1. lone Mo adatom at a square-microfaceted A step on Au(111): RPBE (remark: the same calculation in r2SCAN+rVV10 missed its lab check on barriers; the adatom is metastable, as it's lower once it enters or rearranges the surface) upper-terrace diffusion barrier (hopping) 0.111 eV, activation energy for adatom hopping along the foot of the step 0.503 eV, energy barrier for an adatom at the upper step edge to hop down to the lower terrace 0.423 eV, Ehrlich–Schwoebel barrier for hopping (step-descent saddle energy minus terrace saddle energy) 0.269 eV, downhill exchange barrier at the step, from the upper edge 0.001 eV, additional step-edge barrier for exchange descent, taken as descent saddle energy minus terrace saddle energy -0.154 eV
2. lone Al adatom at a square-microfaceted A step on Zn(0001): PBEsol (remark: the same calculation in r2SCAN+rVV10 missed its lab check on barriers; the adatom is metastable, as it's lower once it enters or rearranges the surface) upper-terrace diffusion barrier (hopping) 0.025 eV, activation energy for adatom hopping along the foot of the step 0.178 eV, energy barrier for an adatom at the upper step edge to hop down to the lower terrace 0.128 eV, Ehrlich–Schwoebel barrier for hopping (step-descent saddle energy minus terrace saddle energy) 0.102 eV, downhill exchange barrier at the step, from the upper edge 0.019 eV, additional step-edge barrier for exchange descent, taken as descent saddle energy minus terrace saddle energy -0.006 eV
3. lone Mg adatom at a square-microfaceted A step on Ti(0001): PBEsol (remark: the same calculation in r2SCAN+rVV10 missed its lab check on barriers) upper-terrace diffusion barrier (hopping) 0.032 eV, activation energy for adatom hopping along the foot of the step 0.158 eV, energy barrier for an adatom at the upper step edge to hop down to the lower terrace 0.801 eV, Ehrlich–Schwoebel barrier for hopping (step-descent saddle energy minus terrace saddle energy) 0.770 eV, downhill exchange barrier at the step, from the upper edge 0.964 eV, additional step-edge barrier for exchange descent, taken as descent saddle energy minus terrace saddle energy 0.932 eV
4. adsorbed Ti monomer at a type-B step (triangular microfacet) on Ru(0001): RPBE (remark: the same calculation in r2SCAN+rVV10 missed its lab check on barriers) upper-terrace diffusion barrier (hopping) 0.354 eV, activation energy for adatom hopping along the foot of the step 0.202 eV, energy barrier for an adatom at the upper step edge to hop down to the lower terrace 0.751 eV, Ehrlich–Schwoebel barrier for hopping (step-descent saddle energy minus terrace saddle energy) 0.586 eV, downhill exchange barrier at the step, from the upper edge 0.565 eV, additional step-edge barrier for exchange descent, taken as descent saddle energy minus terrace saddle energy 0.400 eV